Computed values

1. (100) Fe₂PdNi₂ surface in #127, 6.7 Å thick: EAM (force field) γ_surf 1.4 J/m²
2. La₂IrPd in #225, Ni_Ir center, sublattice concentration 1/8: DFT (PBEsol) electronic density of states near the Fermi level (within about 0.4 eV) 0.634 states/eV per atom
3. Ca₂Pt₂GaSn₃ in #8: optPBE-vdW (remark: doubtful: it includes the strain energy of another functional's geometry) formation energy from the elements -0.7 eV/atom
4. HfZr₂TiS₈, neutral V_S center (site 8 of 8) in a sheet, simulation box of 36 atoms: vdW-DF2 (remark: doubtful) cell spin magnetic moment 0.121 μ_B, maximum site-projected spin moment 0.061 μ_B